ωB97X-D3(BJ) gives gaseous TiCl3(Me-amd)⁺ (doublet, cation of: trichloro(N,N'-dimethylacetamidinato)titanium) a shortest distance from the central titanium atom to a ligand chlorine atom of 2.143 Å, a longest Ti–Cl distance from the central atom to a ligand of 2.164 Å, a shortest distance from the central titanium atom to a ligand nitrogen atom of 2.151 Å, a longest Ti–N distance from the central atom to a ligand of 2.180 Å, a smallest Cl–Ti–Cl bond angle of 106 ° and a largest Cl–Ti–Cl bond angle of 113 °.